DFT results

formula, case, functional, remark, result
α-cristobalite SiO₂(101) surface with a single-silanol density of 4.9 nm⁻², "reaction O-SiHCl2* + H2O + H2O → O-SiHCl(OH)* + HCl + H2O (co-reactant's ligand exchange; following O-H* + SiHCl3 → O-SiHCl2* + HCl; the grafted Si is bonded to one O of the surface), surface supercell of 1.63 nm²", ωB97M-V//r2SCAN+rVV10 with a CCSD(T) cluster correction, not checked against measurements, "co-adsorption energy of the two molecules in the initial state, with negative values meaning binding -1.18 eV; reaction energy after desorption of the gaseous product, relative to the separated reactants -0.37 eV; reaction energy ΔE, separated reactants → adsorbed products (before desorption) -1.10 eV; energy required to desorb both gaseous products 0.73 eV"
"Si(110), with one F on each top Si atom", "etch step (*Si)(*SiF)2SiF + H2O(g) + H2O(g) → (*Si)(*SiF)2Si(OH) + HF(g) + H2O(g) (H2O replacing F, with a second H2O as the proton's relay), 1.25 nm² cell", HSE06-D3(BJ)//r2SCAN+rVV10, not checked against measurements, energy change on co-adsorbing the two unreacted molecules (negative means bound) -0.98 eV; relative energy of the separated products (separated reactants = 0) 0.16 eV; energy of the adsorbed products relative to the separated reactants -0.21 eV; energy required to desorb both gaseous products 0.36 eV
"NH₂/NH-terminated β-Si₃N₄(0001) (6.0 NH₂/nm², 6.0 NH/nm²)", "etch step (*N)2SiF2 + HF(g) + iPrOH(g) → (*N)SiF3 + *NH + CH3(CH(CH3)(OH))(g) (HF breaking the Si-N back bond, with iPrOH as the proton's relay; once the site has reacted with 1 HF; the site also has a dative bond to *NH2), in-plane cell area of 1.50 nm²", RPBE//r2SCAN+rVV10, "not checked against measurements; a lower adsorbed state, with the proton already passed, may exist", energy change on co-adsorbing the two unreacted molecules (negative means bound) -0.63 eV